DFT results

GaCuP₂Se₆ (P-31c, trigonal) by r2SCANh => theoretical band gap 1.1 eV